DFT results

Task: estimate the r2SCAN result for orthorhombic perovskite terbium scandate.
Answer: avg. Bader charge (Tb) 2.17 e, avg. Bader charge (Sc) 2.07 e and avg. Bader charge (O) -1.42 e

Task: estimate the r2SCAN result for yttrium orthoscandate (YScO₃) in Pnma.
Answer: K/G 1.99, longitudinal sound velocity 7.77 km/s, transverse sound velocity 4.26 km/s, mean sound velocity v_m 4.75 km/s, characteristic Debye temperature Θ 613 K and κ_L,min 1.7 W/mK

Task: estimate the r²SCAN+rVV10 result for CaLaTe2 in P4/mmm.
Answer: R at λ = 450 nm 19 %, R at λ = 550 nm 11 %, R at λ = 633 nm 10 % and R at λ = 650 nm 11 %

Q: What does r2SCAN give for Zr3Co5B2 in P4/mbm?
A: The NN Co–B separation is 2.10 Å, the NN Zr–B separation is 2.65 Å and the NN Zr–Co separation is 2.66 Å.

Task: estimate the r²SCAN+U result for CeMn₃Cr₄O₁₂ in Im3̄.
Answer: shear modulus of elasticity 115 GPa, modulus of elasticity in tension 293 GPa, transverse contraction ratio 0.28, crystallographic density D_x 5.75 g cm⁻³, bulk modulus B 219 GPa and universal elastic anisotropy index 0.06

Q: What does r2SCAN give for SrAg₂AlSi in Imm2?
A: The real permittivity ε′ at 633 nm is 4.0 and the optical dielectric constant (imaginary part, 633 nm) is 15.

Q: What does r2SCAN give for DyOs2Si2 in I4/mmm?
A: The density of states at the Fermi level with spin-orbit coupling is 0.52 per eV per atom.

Task: estimate the r²SCAN+U result for Li₃Mn₄PaO₁₂ in Im3̄.
Answer: volume 9 Å³/atom

Task: estimate the r2SCAN result for SrScIn₂ in P4/mmm.
Answer: R at λ = 450 nm 51 %, R at λ = 550 nm 58 %, R at λ = 633 nm 58 % and R at λ = 650 nm 58 %

Task: estimate the r2SCAN result for SrInGaF6 in P312.
Answer: per-atom electron population of the occupied Ga(4p) states 0.6, mean energy of the filled gallium 4p states measured from the valence band edge -5.05 eV, per-atom electron population of the occupied F(2p) states 5.6 and mean energy of the filled fluorine 2p states measured from the valence band edge -3.71 eV

Task: estimate the r2SCAN result for Ti₄Nb₃Pt₂ in P3̄m1.
Answer: Im ε_inter at ħω = 0.5 eV 64, Im ε_inter at ħω = 0.75 eV 62, Im ε_inter at ħω = 1 eV 59, Im ε_inter at ħω = 1.25 eV 60, Im ε_inter at ħω = 1.5 eV 61 and Im ε_inter at ħω = 2 eV 37

Q: What does r2SCAN give for Ba₂Mg₂Zn₃ in C2/m?
A: The R at λ = 450 nm is 62 %, the R at λ = 550 nm is 64 %, the R at λ = 633 nm is 63 % and the R at λ = 650 nm is 63 %.

Q: What does r²SCAN+U give for Fe(SeO₃)F in P2₁/c?
A: The per-atom electron population of the occupied F(2p) states is 5.7 and the mean energy of the filled fluorine 2p states measured from the valence band edge is -3.30 eV.

Task: estimate the r²SCAN+U+rVV10 result for RbBiMnCl₆ in P3̄1c.
Answer: Weiss constant θ -1.3 K

Q: What does r²SCAN+rVV10 give for Sc2TeS2 in Immm?
A: The per-atom electron population of the occupied Sc(3d) states is 1.7, the per-atom electron population of the occupied Te(5s) states is 1.7, the mean energy of the filled tellurium 5s states measured from the valence band edge is -10.40 eV, the per-atom electron population of the occupied Te(5p) states is 4.7, the mean energy of the filled tellurium 5p states measured from the valence band edge is -1.78 eV and the per-atom electron population of the occupied S(3p) states is 4.8.

Q: What does r2SCAN give for Ta₂V₄Co₃C₃ in C2/c?
A: The Drude plasma energy ħΩ_p is 2.36 eV, the root-mean-square Fermi velocity is 2.13 ×10⁵ m/s, the resistivity–mean free path product (ρλ) is 20.3 ×10⁻¹⁶ Ω m², the smallest intraband plasma frequency is 2.04 eV, the largest principal value of ω_p is 2.69 eV and the best-axis ρλ is 16.5 ×10⁻¹⁶ Ω m².

Q: What does r2SCAN give for Y₄Ni₃Sn in Pmm2?
A: The volume is 22 Å³/atom.

Task: estimate the r2SCAN result for Rb2UB2O7 in C2/c.
Answer: avg. Bader charge (Rb) 0.89 e, avg. Bader charge (U) 3.07 e, avg. Bader charge (B) 2.41 e and avg. Bader charge (O) -1.38 e

Q: What does r2SCAN give for Y2NiSb2 in P63/mmc?
A: The Im ε_inter at ħω = 3 eV is 10 and the Im ε_inter at ħω = 5 eV is 9.6.

Q: What does r²SCAN+rVV10 give for BaSr₂Zn₂Ge₂ in R3̄m?
A: The saturation magnetization is 0.014 T and the Fermi-level spin polarization is -18 %.

Q: What does r2SCAN give for KNaBeF₄ in P2₁/m?
A: The volume is 13 Å³/atom.

Task: estimate the HSE06 result for CsAgC₂ in P4₂/mmc.
Answer: calculated smallest valence-to-conduction band separation at the same k-point 3.46 eV and calculated E_g (with SOC) 3.44 eV

Task: estimate the r2SCAN result for Y₃AgAu in Cmcm.
Answer: volume 25 Å³/atom

Q: What does r²SCAN+rVV10 give for Cs₂Pt₃Se₄ in Fmmm?
A: The hole mass along the b-axis is 0.68 m_0, the hole mass parallel to the c-axis is 0.85 m_0 and the a-axis hole mass m_h,a is 1.8 m_0.